Calcium incorporated on the hafnium sublattice complexed with sulfur incorporated on the oxygen sublattice in monoclinic HfO₂ (charge -1, spin 1/2, on the O site with 3 Hf at a mean 2.08 Å, about C1 symmetry, nucleus: O with 3 Hf at 2.09 to 2.20 Å and 1 Ca at 2.35 Å, 2.94 Å from the atom with the most spin) was studied in hybrid DFT (HSE06) (remark: this charge is never the stable one), where its p-projected spin magnetization within the atom's PAW sphere equals 0.027 electrons.